First-principles data

Task: estimate the r2SCAN result for InV<sub>2</sub>TaC<sub>2</sub> in P6<sub>3</sub>/mmc.
Answer: net magnetization 0.00 Bohr magnetons per atom

Q: What does r²SCAN+U give for W3O6(P2O7) in P21/m?
A: The current spin polarisation P is 55 %.

Q: What does r2SCAN give for SrAg2ZnIn in Imm2?
A: The nearest-neighbour bond length d(Ag–Zn) is 2.57 Å, the nearest-neighbour bond length d(Zn–In) is 2.73 Å and the nearest-neighbour bond length d(Sr–Ag) is 3.42 Å.

Q: What does r²SCAN+rVV10 give for BiVTi in I4/mmm?
A: The titanium electric field gradient (V<sub>zz</sub>) is 0.89 ×10²¹ V/m², the η<sub>Q</sub>(Ti) is 0.00, the modulus of the titanium nuclear quadrupole coupling e²Qq/h is 5.31 MHz, the Ti NQR frequency ν<sub>NQR</sub> (highest line) is 1.14 MHz, the vanadium electric field gradient (V<sub>zz</sub>) is 1.99 ×10²¹ V/m² and the η<sub>Q</sub>(V) is 0.00.

Task: estimate the r2SCAN result for Y<sub>4</sub>O<sub>4</sub>Se<sub>3</sub> in Amm2.
Answer: rate of change of the band gap with pressure 13.4 meV/GPa, calculated dE_g/d ln V -1.27 eV, calculated volume deformation potential of the minimum direct band gap -1.27 eV and bulk modulus −V(∂P/∂V) 94.8 GPa

Q: What does r2SCAN give for VPd4Ag in Pmmm?
A: The Pd–Pd nearest-neighbor distance is 2.64 Å, the nearest-neighbour bond length d(V–Pd) is 2.68 Å and the Ag–Ag nearest-neighbor distance is 2.77 Å.

Q: What does r2SCAN give for Mo9Ni7P6 in P-1?
A: The avg. Bader vol. (Mo) is 13.4 Å^3, the avg. Bader vol. (Ni) is 10.7 Å^3 and the avg. Bader vol. (P) is 13.4 Å^3.

Task: estimate the r2SCAN result for AlCr<sub>2</sub>V<sub>6</sub> in C2/m.
Answer: logarithmic derivative of the magnetic moment with respect to volume 5.99 and bulk modulus −V(∂P/∂V) 124 GPa

Task: estimate the r2SCAN result for CrMg<sub>2</sub>Y<sub>3</sub>S<sub>8</sub> in R-3m.
Answer: θ<sub>CW</sub> -20 K

Task: estimate the r²SCAN+rVV10 result for NbS<sub>2</sub> in P-6m2.
Answer: density of states at the Fermi energy 0.49 per eV per atom

Q: What does r2SCAN give for Mo<sub>3</sub>W in Pm-3n?
A: The unscreened Drude plasma energy is 4.71 eV, the lowest bulk plasmon energy is 10.97 eV, the LSPR quality factor −ε′/ε″ (λ = 633 nm) is 0.27, the solar energy absorption of an opaque layer is 31 %, the T<sub>lum</sub> (film thickness 10 nm) is 13 % and the ⟨ε<sub>2</sub>^inter⟩ (800–2500 nm) is 76.

Task: estimate the r2SCAN result for AuLaO<sub>2</sub> in R-3m.
Answer: modulus of the oxygen nuclear quadrupole coupling e²Qq/h 5.86 MHz and O NQR frequency ν<sub>NQR</sub> (highest line) 1.76 MHz